Computed values

orthorhombic Ga<sub>2</sub>Na<sub>2</sub>GeSe<sub>6</sub> [Fdd2, #43] by r²SCAN+rVV10 (remark: without LO-TO splitting) -> highest-frequency Γ mode without LO–TO splitting 298 cm^-1